Computed values

C8H8I4 [P21/c] by r2SCAN+rVV10+SOC -> mean electron effective mass 1.70 m_e
Cd3HgSe4 [Pm-3m, cubic] by LDA -> density of states within about 0.2 eV of the Fermi level 0.250 states/eV per atom
Mo2C (dimolybdenum carbide) [Pnma, orthorhombic] by PET-OMat-S (machine-learned potential) -> volume 12.5 Å³/atom
Rb2BaZn2S4 [C2/m, monoclinic] by r2SCAN (remark: without LO-TO splitting) -> highest zone-center phonon frequency 324 cm-1
CuCo4Ni3 [C2/m, monoclinic] by SevenNet-l3i5 (machine-learned potential) -> formation energy -0.01 eV/atom
LaTiZr6 [P-6m2, hexagonal] by PBEsol -> density of states within about 0.2 eV of the Fermi level 1.055 states/eV per atom
CuCo [Pmma, orthorhombic] by PBEsol -> density of states within about 0.2 eV of the Fermi level 0.959 states/eV per atom, mean Fermi velocity 2.632 10⁵ m/s, spin polarisation near the Fermi level -64.53 %, shear modulus (Hill average) 67.82 GPa, Young's modulus (Hill average) 182.4 GPa, largest spin moment on one atom 1.636 μB
K4NiP2 [R-3m, rhombohedral] by HSE06 (remark: not the ground state) -> net magnetic moment 0.29 μB/atom
ZnTaNi2 [P4/mmm, tetragonal] by LDA (VWN) -> density of states within about 0.2 eV of the Fermi level 0.591 states/eV per atom
In4Sn3PbTe4 [Pm, monoclinic], on the lattice of In4PbGe3Te4 by r2SCAN+D3(BJ) -> mean distance to the nearest neighbour 2.762 Å, mean distance from the Sn site to its 4 nearest neighbours 2.728 Å
Ge3SiC4 [P-6m2] by rev-vdW-DF2 -> hole mass (harmonic mean over directions) 0.596 m_e
Cu2ZnTiS4 [I-4, tetragonal] by HSE12s -> mean electron effective mass 0.76 m_e